DFT results

HSE03 predicts that Y4Pt4Ga [C2/m, no. 12] has a cell volume per atom of 21.7 Å3/atom.

DFT-PBEsol gives CsCl-type IrAl (-0.75% [001] uniaxial strain) a cell volume per atom of 13.3 Å3/atom.

HISS predicts that 3R-copper indium oxide ([1-100], [11-20] shear strain component = +3%) (remark: doubtful) has a directionally averaged hole effective mass (harmonic mean) of 2.095 m_e.

PET-OMat-S (machine-learned potential) predicts that Sr2PdPtAu2Al4 [Amm2] (remark: without LO-TO splitting) has a top zone-centre optical mode of 319 1/cm.

DFT-PBEsol predicts that Ca3SnHf2O9 [P4/mmm, no. 123] (1.5 GPa) has a directionally averaged hole effective mass (harmonic mean) of 1.320 m_e.

SCAN gives CsPH [P1, no. 1] a directionally averaged hole effective mass (harmonic mean) of 2.679 m_e.

DFT-PBEsol gives CdHgZn2S4 [I-42m, no. 121] (+2% uniaxial deformation along [001], cell otherwise fixed) an E(ε) − E(0) of 2.299 meV atom⁻¹ and a uniaxial stress (+ tensile, − compressive) of 1.820 GPa.

DFT-PBEsol gives NiTi [P31m, no. 157] (2 GPa) a theoretical energy band gap of 0.00 eV. Experimentally, NiTi (phase not stated) at ambient pressure has a band gap of 0 eV (metallic, no gap).

DFT-r2SCAN predicts that Lu3Ru2Al [P4/mmm, no. 123] has a length of lattice vector a of 3.382 Å, a c of 10.22 Å, a volumetric mass density of 10.71 g/cm³, a mean distance to the closest neighbouring atom of 2.887 Å, a minimum first-shell coordination distance d_min of Ru of 2.835 Å and a maximum distance from Ru to its first-shell neighbors of 2.929 Å.

DFT-r2SCAN predicts that UCo2Ni2In [P-4m2, no. 115] has an E_form of -0.06 eV/atom.

DFT-HSE06 gives IrRh6Zn [P4/mmm, no. 123] a cell volume per atom of 13.6 Å3/atom.

PBEsol+D3 gives Ag2ZnSiS4 [Pc] (at 1.5 GPa) a directionally averaged hole effective mass (harmonic mean) of 0.869 m_e.

MACE-MPA-0 (machine-learned potential) predicts that Ba4PBiO [I4mm] has a cell volume per atom of 35.6 Å3/atom.

r2SCAN+D3(BJ) gives ZrTeFI [R3m, no. 160] (R3m ordered phase, 40% dissimilar pairs) a cell volume per atom of 25.2 Å3/atom.

PBEsol+SOC predicts that TaPt [Pm-3m] has a density of electronic states g(E) within roughly 0.2 eV on either side of the Fermi level of 1.389 states/eV per atom.

DFT-PBEsol gives PtCu2Al3 [P-3m1, no. 164] a cell volume per atom of 13.4 Å3/atom.